{"formula": "B5N2P2As", "sg": "I-4m2, No. 119", "case": "-1% strain applied along the [001] axis", "xc": "MACE-MPA-0 (machine-learned potential)", "average volume per atom [A^3/atom]": 9.7}
{"formula": "intermetallic ZrNi4Sn", "sg": "F-43m, No. 216", "xc": "GGA-PBEsol", "average volume per atom [A^3/atom]": 13.3}
{"formula": "intermetallic NbAg", "sg": "P4/nmm, No. 129", "xc": "PET-OMat-S (machine-learned potential)", "average volume per atom [A^3/atom]": 18.0}
{"formula": "Mo2Ru3Al", "sg": "Cmmm", "xc": "r2SCAN+SOC", "average volume per atom [A^3/atom]": 14.2}